Formula  Symmetry  measured  Theory  Rigidity modulus [GPa]  Young's modulus (Y) [GPa]
TaFe2Cu3  P6/mmm  -  DFT-PBEsol  53  145
trigonal tellurium  P3121  shear modulus 16.7 GPa (A8), Young's modulus 42 GPa (hexagonal)  r2SCAN+rVV10  16  39
YNiSi  I41md  -  DFT-PBEsol  52  136
Sr5Nb2O10  Pc  -  r2SCAN+rVV10  52  134
MnAl2O5  C2/c  -  DFT-r2SCAN  139  347
WTeO6  P21/c  -  r2SCAN+U  93  203
YHf2ZrN4  P21/m  -  DFT-r2SCAN  159  390
NaYRu3Si3  P4/nmm  -  DFT-r2SCAN  53  134
germanium disulfide  I-43m  GeS2 (amorphous): shear modulus 6.06 GPa (glass, listed for glass transition range), Young's modulus 20 GPa  r2SCAN+rVV10  11  27
SrAl3Ge  P4/mmm  -  DFT-r2SCAN  17  45
Ti6AgAu  Pm-3  -  DFT-r2SCAN  66  170
Li2MgHfO4  P-4m2  -  DFT-r2SCAN  92  221
Sc3Hf2Sn3  Pnma  -  DFT-r2SCAN  49  125
Ni5Pd7  C2/m  -  DFT-r2SCAN  64  171
Zr6Cu17Al7  Fm-3m  -  DFT-r2SCAN  61  160
Ca2Hg5In  Pmmn  -  r2SCAN+rVV10  11  31